Simulation summary

| Formula | Symmetry | Case | Method | Remark | Result |
|---|---|---|---|---|---|
| polar orthorhombic (Pca21) Hf0.75Zr0.25O2 with Si on 3.12% of the cation sites | - | stress-free, one quasi-random Hf23Zr8SiO64 cell | r²SCAN | - | mean static dielectric constant at fixed strain 23.8; static k value along the long a-axis at fixed strain 20.1; static relative permittivity εr along the b axis at constant strain 26.6; static relative permittivity εr along the polar c-axis at constant strain 24.6 |
| bare 4H-SiC(11-20) | - | surface C atom (bonded to 3 Si, and to C of the adsorbate; level with the adsorbate-free surface's top heavy atom) beside intact adsorbed aniline, coverage 0.93 per nm² | r2SCAN+rVV10 | - | shortest C–Si bond length 1.85 Å; largest bond length d(C–Si) 1.92 Å; C–C(adsorbate) bond length 1.58 Å |
| SiH₄* → SiH₃* + H* on Cl-precovered, Si-terminated NiSi₂(111) (7.8 Cl/nm²) | - | slab area 1.15 × 10⁻¹⁴ cm² per cell | r2SCAN+rVV10//rev-vdW-DF2 | not checked against measurements; the surface itself rearranges; the layer rearranges into a higher form than its reference, and a lower one may exist | reaction energy with each species adsorbed separately 1.01 eV |
| an O vacancy with added F near the interface of SiO2 on Si0.5Ge0.5(001) strained to Si | - | 0.3 Å into the Si0.5Ge0.5 from interface 1 | HSE | one site in one model | total spin magnetisation in charge state -1 0.00 μ_B; shortest bond distance from the F atom, to a neighbouring Si, charge state -1 1.626 Å; net atomic charge on the F atom from IAO population analysis, charge state -1 -0.55 e |
| Mg(C₄H₃O₆)(H₂O)₄⁻ (aq) | - | octahedral, singlet, ligand bound by 1 alcohol O and 1 alcohol OH, protonated at coordinated alcohol O; ligand, in any protonation state: L-tartrate | ωB97M-V/SMD//B3LYP-D4 with no outer waters | - | E_HOMO -8.639 eV; LUMO energy level (E_LUMO, potentially a diffuse state) 0.564 eV; implicit-solvent free energy of solvation -563.5 kJ mol⁻¹; dipole moment relative to the centre of mass 32.28 D |
| non-crystalline In–Ga–Zn oxide with [In]:[Ga]:[Zn] = 4:1:1 | - | Zn atom (bonded to 5 O; 3.13 Å from the defect) at an O vacancy holding two H (charge +2; as one H on metal and a hydroxyl; the missing O was bonded to 4 In; nearest metals In at 2.1 Å, In at 2.3 Å, In at 2.5 Å, In at 2.6 Å and Ga at 3.3 Å) | HSE06 on r2SCAN geometries | such values missed their lab check; a learned potential made the glass | ⁶⁷Zn NQCC (C_Q) -17.9 MHz |
| wurtzite ZnO with S on 4.17% of the anion sites | - | stress-free, Zn48O46S2 cell, uniform polarization reversal through the layered hexagonal structure | DFT-LDA | not checked against measurements | activation barrier for ferroelectric switching 145.0 meV per formula unit; ΔE(reversed − initial), same dopant site occupancy 0.0 meV per formula unit; ½ΔP on switching, c-axis component 87.0 μC/cm² |
| rhombohedral lanthanum aluminate | #167 | Hᵢ-v(Al), charge -2, atom: O with 1 H at 0.98 Å, 1 Al at 1.93 Å and 4 La at 2.48 to 2.88 Å, 1.0 Å from the defect | r2SCAN ΔSCF | such values missed their lab check | O 1s core-level shift (CLS) referenced to the ideal bulk crystal 1.40 eV; O 1s BE shift due to initial-state effects, relative to the perfect lattice 0.88 eV; final-state contribution to the O 1s core-level shift relative to the perfect crystal 0.52 eV |
| aqueous cleavage of the Si-Ge bond of Si(OH)2-Ge on an edge of a ten-atom cage cut from silicon and capped with H, as on a (100) face, with Si elsewhere (a cluster model of SiGe) by water | - | 3 additional explicit water molecules, pure water, associative mechanism | ωB97M-V/C-PCM//B3LYP-D4 | this method missed its lab check | ΔG of the product complex vs. separated reactants (25 °C) -56.3 kJ mol⁻¹ |
| zinc-blende indium phosphide | - | Hᵢ-B(In), charge 0, spin 1/2, about C3v symmetry, nucleus: In with 4 P at 2.54 to 2.55 Å, 2.54 Å from the atom with the most spin, mean of 3 alike | HSE | this charge is never the stable one | local spin population from Voronoi analysis 0.007 electrons; Ns↑ − Ns↓ in the atom's PAW sphere -0.003 electrons; net p-electron spin within the atom's projector augmented-wave sphere -0.004 electrons; d contribution to the site's PAW-sphere spin magnetisation 0.008 electrons |
| InAlP₂ | #115 | B(P) | DD-RSH-CAM | - | (0/-) thermodynamic transition level above the valence band edge 0.62 eV; (0/-) thermodynamic transition level below the conduction band edge 1.76 eV; (-/2-) thermodynamic transition level above the valence band edge 1.13 eV; (-/2-) thermodynamic transition level below the conduction band edge 1.24 eV |
| amorphous hydrogenated carbon (a-C:H) containing 36 at.% hydrogen (C₉₆H₅₄ model) | - | reaction C-C + HBr → C-Br + H-C of one molecule with one C-C bond, for a typical C–C bond of 1.58 Å, with 2 H and 2 C neighbors on the attacked atom and 1 H and 3 C on the leaving atom, whose other bonds make angles of 101°, 106° and 113° with this bond | PBE0-D3(BJ) on r2SCAN+rVV10 geometries | the glass is a bond-switching model | calculated Γ-point band gap of the cell before the molecule is introduced 4.30 eV; calculated cell bandgap at the Γ point with the molecule adjacent, prior to reaction 4.31 eV; calculated cell bandgap at the Γ point after the reaction 4.16 eV |